formula, case, functional, remark, "Zn 2p ΔBE due to the defect (initial state, single atom, r = 3.7 Å from the defect centre) [eV]", "Zn 2p ΔBE due to the defect (initial state, single atom, r = 4.1 Å from the defect centre) [eV]", "O 1s ΔBE due to the defect (initial state, single atom, r = 4.3 Å from the defect centre) [eV]", "In 3d ΔBE due to the defect (initial state, single atom, r = 4.4 Å from the defect centre) [eV]", "O 1s ΔBE due to the defect (initial state, single atom, r = 4.5 Å from the defect centre) [eV]"
HfO2 on In3GaZn2O8 (both amorphous), "N on O's site with added H (charge +5; spin moment 1 μB; 1.8 Å into the amorphous In3GaZn2O8 from the interface; nearest its centre are O at 1.7 Å, H at 1.8 Å and N at 1.8 Å) in a stack", PBEsol on HSE06 geometries, atoms' shifts narrowly missed their lab check; one small model of the interface; includes a wider rearrangement of the stack; atoms move off their sites, 0.76, 0.81, 0.86, 0.54, 0.54